DFT results

Q: What does GGA-PBEsol give for randomly distributed Sn_Si substitutional defects in orthorhombic NiSi (Pnma, No. 62) (24% of Si sites, equivalent to 12.0 per 100 total lattice sites)?
A: The density is 6.96 g/cm³ and the volume dilatation referred to a perfect lattice of as many sites (uncertain by no less than 0.5 percentage points) is 9.3 %.

Q: What does GGA-PBEsol give for amorphous-phase Ni72Al18N10 (melt-quenched, collinear ferromagnetic initialisation) (remark: a learned potential made the glass)?
A: The density is 7.47 g/cm³.

Q: What does r²SCAN+rVV10 give for tetragonal (P42/nmc) ZrO2 with Ho on 6.25% of the cation sites and compensating vacancies on 1.56% of the O sites (stress-free, one quasi-random Zr30Ho2O63 cell)?
A: The density is 6.274 g/cm³ and the effective polar optical phonon frequency is 226 cm-1.

Task: estimate the r²SCAN+rVV10 result for Hf0.75Zr0.25O2:Ba (Pca2₁, 6.25% cation-site substitution, 3.12% of O sites vacant for charge balance) (zero external stress, random alloy modelled by one Hf23Zr7Ba2O62 SQS).
Answer: density 9.190 g/cm³ and effective polar optical phonon frequency 297 cm-1

Q: What does r²SCAN+rVV10 give for polar o-phase Hf0.5Zr0.5O2 (Pca2_1) doped with Ca on 3.12% of cation sites, with 1.56% of the O sites vacant for charge compensation and a further 1.56% vacant uncompensated (zero external stress, random alloy modelled by one Zr16Hf15CaO62 SQS)?
A: The density is 7.988 g/cm³ and the effective polar optical phonon frequency is 301 cm-1.

Q: What does GGA-PBEsol give for amorphous Co35Ta65 (melt-quenched, begun with parallel moments) (remark: a learned potential made the glass)?
A: The density is 15.2 g/cm³.

Q: What does rev-vdW-DF2 give for solid C7H16BN (SMILES [BH3-][N+]12CCC(CC1)CC2) (molecular crystal structure, sp. gr. P213, primitive cell containing 4 f.u.)?
A: The density is 1.080 g/cm³, the lattice constant is 9.163 Å and the frequency of the lowest optical mode at the Γ point is 35 cm-1.

Q: What does rev-vdW-DF2 give for solid Gd(bipy)(C6H9O2)3 (C6H9O2 has SMILES CCC(=O)C=C(C)[O-]) (P21/c molecular solid, 4 f.u. in each primitive cell, hypothetical packing borrowed from the analogous erbium compound)?
A: The density is 1.588 g/cm³ and the lattice repeat distance along the unique axis is 23.071 Å.

Task: estimate the r²SCAN+rVV10 result for the polar Pca2₁ phase of HfO2 with 12.5 cat.% Sc and 6.25 cat.% Mo (zero external stress, random alloy modelled by one Hf26Sc4Mo2O64 SQS).
Answer: density 9.493 g/cm³ and effective polar optical phonon frequency 306 cm-1